First-principles data

CaAgGe [P-62m], +1.5% biaxial strain in the (0001) plane by DFT (PBEsol) → atomic volume 21 Å³/atom